Simulation summary

According to r2SCAN+U, Li7Co5O12 (P-1, no. 2) has a largest sphere-integrated spin magnetisation of 0.94 μ_B.
According to r²SCAN, Ba2AmZrO6 (P4/mmm, no. 123) has a largest sphere-integrated spin magnetisation of 4.48 μ_B.
According to r2SCAN+rVV10, Na3YbAt6 (C2, no. 5) has a largest sphere-integrated spin magnetisation of 0.58 μ_B.
According to r²SCAN, FeGeOTe (P4/nmm, no. 129) has a largest sphere-integrated spin magnetisation of 3.43 μ_B.
At the r²SCAN level, Cu2Mg7O9 (P-1) shows a largest sphere-integrated spin magnetisation of 0.63 μ_B.
According to r2SCAN+U, Mn7F16 (R-3, no. 148) has a largest sphere-integrated spin magnetisation of 4.16 μ_B.
According to r²SCAN, AgPd(SO4)2 (C2/m, no. 12) has a largest sphere-integrated spin magnetisation of 0.68 μ_B.
At the r2SCAN+U level, Ag2ZnMnO4 (P2/m, no. 10) shows a largest sphere-integrated spin magnetisation of 2.71 μ_B.